zincite (ZnO), Ga–vacancy defect pair (Ga_Zn–V_O), N↑ − N↓ equivalent to 0 μB at q = +3 and 1 μB at q = +2, higher-lying local minimum at q = +2 by DD-r2SCAN (remark: one charge is never the lowest (negative U); the pair isn't bound at some charges) => triple donor level (3+/2+) above Ev 2.28 eV, triple donor level (3+/2+) below Ec 1.06 eV
near-interface V_O–F defect in the o-Hf0.5Zr0.5O2(100)/a-SiO2 stack, offset 1.8 Å from interface no. 2 toward the interior of the orthorhombic Hf0.5Zr0.5O2 by HSE06 hybrid DFT (remark: one site in one model; not checked against measurements) => binding energy (positive if bound) relative to interstitial F 3.5 Å into the orthorhombic Hf0.5Zr0.5O2 (Fermi level at the VBM of orthorhombic Hf0.5Zr0.5O2) 3.45 eV, binding energy (positive if bound) relative to interstitial F 3.5 Å into the orthorhombic Hf0.5Zr0.5O2 (Fermi level at mid-gap of orthorhombic Hf0.5Zr0.5O2) 3.45 eV, binding energy (positive if bound) relative to interstitial F 3.5 Å into the orthorhombic Hf0.5Zr0.5O2 (Fermi level at the CBM of orthorhombic Hf0.5Zr0.5O2) -1.07 eV
a-Ga-Zn-O (cation ratio Ga:Zn = 5:1), Ga atom (neighbours O at 1.80, 1.81 and 1.87 Å; H at 1.67 Å; nearest metal Ga at 2.76 Å; 1.67 Å from the defect) at an O vacancy holding one H (charge +1; as H on metal; the missing O was bonded to 3 Ga; nearest metals Ga at 1.7 Å, Ga at 1.8 Å, Ga at 2.6 Å, Ga at 3.3 Å and Ga at 3.4 Å) by HSE06 on r2SCAN geometries (remark: such values missed their lab check; a learned potential made the glass; includes a lasting rearrangement of the glass) => ⁷¹Ga quadrupolar coupling constant C_Q -20.1 MHz, quadrupole asymmetry parameter η 0.46
CH3C(CH2)NH2 adsorbed on Pt(111) by RPBE//rev-vdW-DF2 (remark: the same calculation in rev-vdW-DF2 missed its lab check) => adsorption energy E_ads (negative = bound) -0.69 eV, formation energy referenced to gas-phase CH4, NH3 and H2 2.96 eV
H_i in the interfacial region of Si3N4 on Si(111), depth of 0.6 Å in amorphous Si3N4 from interface 1, 1 N neighbor(s) in charge state +1, 1 Si neighbor(s) in charge state -1 by HSE06 hybrid DFT (remark: one site in one model; one charge is only metastable; its rebonding leaves an atom further out short of a bond; its depth differs with its charge; this method missed its lab check; includes rebonding) => 1D configuration coordinate offset ΔQ, charge states +1/0 4.1 amu^½ Å
complex of one oxygen vacancy and 2 hydrogen atoms near the a-ZrO2/a-SiO2 interface, d_int = 0.3 Å (in a-ZrO2, from interface #1) by HSE06 hybrid DFT (remark: one site in one model; the glass itself may hold the carrier; this method missed its lab check) => (0/-2) charge transition level above the VBM of amorphous ZrO2 4.44 eV
H-terminated InN(0001) apart from the reaction site, reaction Ga(CH3)3(g) + NH2* → NH(Ga(CH3)2)* + CH4(g) (exchange with a surface group; the two bonds swap partners) at a surface In atom, three out of four top-layer atoms carry H, as does an In next to the site, 1.30 nm² simulation cell by RPBE//r2SCAN+rVV10 (remark: not checked against measurements; other bonds change too; the surface rearranged as it relaxed) => activation barrier relative to the start of the reaction pathway 2.02 eV, apparent activation energy (TS relative to the separated reactants) 1.44 eV, backward barrier from the adsorbed products 1.46 eV
NbSi2 (P6_222), Be_i migration by RPBE on r2SCAN geometries (remark: not checked against measurements) => migration energy along [100] 1.60 eV, barrier to long-range 3D migration 1.93 eV, highest saddle-point energy along the Be diffusion path relative to bulk Be 2.89 eV
Si2Cl6 adsorbed on Si-terminated CoSi2(111) precovered with 1.8 PF3 per nm², 1.12 nm² cell by rev-vdW-DF2 => d_Cl–Si of the adsorbed species 2.05 angstrom, Si-Si bond length of the adsorbed species 2.35 angstrom
gaseous SnH(OMe)2, name: hydridodimethoxotin by binary-encounter-Bethe (BEB) theory on G0W0 levels//ωB97X-D3(BJ) (remark: not checked against measurements) => total ionisation cross section σ_ion for 70 eV electrons 14.1 Å², total ionisation cross section σ_ion for 100 eV electrons 13.8 Å², total ionisation cross section σ_ion for 200 eV electrons 11.1 Å², total ionisation cross section σ_ion for 500 eV electrons 6.53 Å², total ionisation cross section σ_ion for 1000 eV electrons 3.96 Å²
bilayer of GaSe-type GaInSe2 (Se-Ga-In-Se from the bottom) on ZrSe2 sliding from AbC AbbA to AbC BccB stacking, site order bottom to top, uppercase = anion, coherently strained layers by r2SCAN+rVV10 (remark: not checked against measurements) => interlayer binding energy (in AbC AbbA stacking) 16.28 meV/Å², sliding energy barrier per cell from AbC AbbA stacking 24.20 meV per unit cell, sliding barrier normalized by interface area, starting from AbC AbbA stacking 1.903 meV/Å², sliding barrier out of AbC BccB stacking 8.10 meV per unit cell
initially bare Si(100), with buckled dimers (p(2×2)), then modified (added HF: 6.8 per nm²), recoil ejection of H from the surface, kick along the outward normal to the H atom, which has 1 H-Si bond to the surface and lies 1.88 Å below the highest atom, 1.18 nm² cell at 0 K by PBEsol on r2SCAN geometries (remark: the same calculation in r2SCAN missed its lab check on differences between elements' cohesive energies) => energy to remove a neutral H atom to infinity without relaxation 3.52 eV
gas-phase abstraction Rh(EtCp)(CO)2 + H → Rh(cyclo[C(CH2CH2)CHCHCHCH])(CO)2 + H2 by ωB97M-V//ωB97X-D3(BJ) (remark: this method missed its lab check on transition metals' reaction enthalpies) => ΔHr(T = 298 K) -8.0 kJ mol⁻¹, ΔGr at 1 bar and 100 °C -17.7 kJ mol⁻¹, ΔGr at 1 bar and 200 °C -20.8 kJ mol⁻¹, ΔGr at 1 bar and 300 °C -24.0 kJ mol⁻¹, ΔGr at 1 bar and 400 °C -27.4 kJ mol⁻¹
unpassivated monoclinic HfO2(-111) surface, reaction WF6 → WF5* + F* (dissociative adsorption), A = 1.31 nm² per surface cell by r2SCAN+rVV10 => ΔZPE‡ (transition state minus adsorbed state) -0.02 eV, ZPE correction to the transition state energy, referenced to the separated reactants 0.04 eV, ZPE(adsorbed state before reaction) − ZPE(separated reactants) 0.05 eV, zero-point vibrational contribution to the energy of reaction, with the separated reactants as the zero of energy and the product as the final state 0.04 eV
GaN (P6_3mc), (10-10) cleavage through a layer of substitutional P on N sites, B4 structure, planar density of phosphorus atoms 1.51/nm², equivalent to 1 in 4 primitive cells of the plane, zero net cell charge, atomic layers 1.84 Å apart at the cleavage plane, each half ending in Ga and N by r2SCAN meta-GGA => cohesive stress at a rigid separation of 0.25 Å 31.1 GPa, cohesive stress at a rigid separation of 0.45 Å 35.5 GPa, cohesive stress at a rigid separation of 0.65 Å 32.8 GPa, cohesive stress at a rigid separation of 0.9 Å 26.9 GPa, cohesive stress at a rigid separation of 1.4 Å 13.8 GPa, cohesive stress at a rigid separation of 2.2 Å 3.97 GPa
solid Mo(iPr-amd)(C3H7N)Cl3 (C3H7N has SMILES CC(C)[N-2]), ordered model of a disordered molecular solid, space group P21/c, 8 formula units in the primitive cell, assumed isostructural with the tungsten analog by r2SCAN-D4//rev-vdW-DF2 (remark: the same calculation in rev-vdW-DF2 missed its lab check on differences between like compounds) => sublimation energy excluding zero-point and thermal contributions 119.6 kJ mol⁻¹, Δ_subH at 298 K (approximated by static Δ_subE − 2RT) 114.6 kJ mol⁻¹, D4 dispersion contribution to the static sublimation energy 66.0 kJ mol⁻¹